Computed values

the reaction SiH3CH3* → CH3* + SiH3* on Si-terminated NbSi2(10-12) precovered with 9.1 Cl per nm², 1.53 nm² cell by optB88-vdW//rev-vdW-DF2 (remark: the same calculation in rev-vdW-DF2 missed its lab check on clean surfaces' barriers; the layer has a lower arrangement that the search missed; the surface itself rearranges; the layer rearranges into a lower form than its reference; the search may have missed a lower arrangement of the layer; may include a further rebuilding of the surface; only an estimate, as no saddle converged) → transition-state energy referenced to the vapor-phase reactant 1.20 eV
dissociation of adsorbed SiH2I2 into adsorbed SiH2I and I on Cl-covered, Si-terminated tetragonal MoSi2(112) (8.1 Cl nm⁻²), lateral cell area: 1.24 nm² by optB88-vdW//rev-vdW-DF2 (remark: the same calculation in rev-vdW-DF2 missed its lab check on clean surfaces' barriers; the layer has a lower arrangement that the search missed; the surface itself rearranges; the layer rearranges into a higher form than its reference, and a lower one may exist; may include a further rebuilding of the surface; the barrier may be too low, as DFT didn't follow the whole path) → transition-state energy referenced to the vapor-phase reactant 1.66 eV
HCl* → Cl* + H* on Si-terminated Mo3Si(110) with 11.8 O/nm² precoverage, lateral cell area: 1.35 nm² by optB88-vdW//rev-vdW-DF2 (remark: the same calculation in rev-vdW-DF2 missed its lab check on clean surfaces' barriers; the layer has a lower arrangement that the search missed; the surface itself rearranges) → transition-state energy referenced to the vapor-phase reactant 0.37 eV
the reaction Rh(CH2CHCH2)3* → Rh(CH2CHCH2)2(CH2CHCH)* + H* on Rh(211) precovered with 7.9 O per nm², 1.78 nm² cell by RPBE//rev-vdW-DF2 → transition-state energy referenced to the vapor-phase reactant 1.31 eV
the reaction Ir(EtCp)(chd)* → Ir(cyclo[C(CHCH3)CHCHCHCH])(chd)* + H* on Ir(111) precovered with 5.6 CO per nm², 1.61 nm² cell, chd: 1,3-cyclohexadiene by optB88-vdW//rev-vdW-DF2 (remark: the same calculation in rev-vdW-DF2 missed its lab check on clean surfaces' barriers; any barrier to entering the layer is left out) → transition-state energy referenced to the vapor-phase reactant -0.50 eV
Al(C2H5)3* → Al(C2H5)2* + C2H5* on I-precovered, Al-terminated Al3Ta(110) (5.0 I/nm²), lateral cell area: 1.4 nm² by r2SCAN+rVV10//rev-vdW-DF2 (remark: the same calculation in rev-vdW-DF2 missed its lab check on clean surfaces' barriers; the saddle has no imaginary mode on a rigid slab; any barrier to entering the layer is left out) → transition-state energy referenced to the vapor-phase reactant -0.61 eV
dissociation of adsorbed SiH3Cl into adsorbed SiH3 and Cl on Br-covered, Si-terminated tetragonal WSi2(112) (6.4 Br nm⁻²), lateral cell area: 1.24 nm² by r2SCAN+rVV10//rev-vdW-DF2 (remark: the same calculation in rev-vdW-DF2 missed its lab check on clean surfaces' barriers; the layer has a lower arrangement that the search missed; the surface itself rearranges; the layer rearranges into a higher form than its reference, and a lower one may exist) → transition-state energy referenced to the vapor-phase reactant 1.44 eV
the reaction Ru(CH2CHCH2)2(cod)* → Ru(CH2CHCH2)(CH2CHCH)(cod)* + H* on Ru(0001) precovered with 10.1 H per nm², 1.59 nm² cell, cod: 1,5-cyclooctadiene by optB88-vdW//rev-vdW-DF2 (remark: the same calculation in rev-vdW-DF2 missed its lab check on clean surfaces' barriers; the search may have missed a lower arrangement of the layer; the barrier may be too low, as DFT didn't follow the whole path; any barrier to entering the layer is left out) → transition-state energy referenced to the vapor-phase reactant -0.84 eV